{"compound": "Li₂BaCd₂SiGe", "space_group": "C2/m", "method": "DFT (PBEsol)", "average distance from Ge to its 10 nearest neighbors [Å]": 3.006, "average distance from Si to its 10 nearest neighbors [Å]": 2.985}
{"compound": "TiTa₂Si₂Ge₄", "space_group": "C2", "method": "DFT (r2SCAN)", "average distance from Ge to its 10 nearest neighbors [Å]": 2.748, "average distance from Si to its 10 nearest neighbors [Å]": 2.740}
{"compound": "V₃Sn₅Ge", "space_group": "C2", "method": "DFT (r2SCAN)", "average distance from Ge to its 10 nearest neighbors [Å]": 2.909, "average distance from Sn to its 10 nearest neighbors [Å]": 2.950}
{"compound": "TiMo2Si3Ge3", "space_group": "C2", "method": "DFT (r2SCAN)", "average distance from Ge to its 10 nearest neighbors [Å]": 2.686, "average distance from Si to its 10 nearest neighbors [Å]": 2.685}
{"compound": "W₂Si₃Ge", "space_group": "Amm2", "method": "DFT (r2SCAN)", "average distance from Ge to its 10 nearest neighbors [Å]": 2.676}
{"compound": "Co₄Zn₄Sn₂SiGe", "space_group": "Imm2", "method": "DFT (r2SCAN)", "average distance from Ge to its 10 nearest neighbors [Å]": 2.690}